Crystal, Symmetry, Functional, Remark, Energy relative to the P1 phase [meV per atom]
stishovite (silicon(IV) oxide), P42/mnm, DFT-PBE, doubtful, 159.7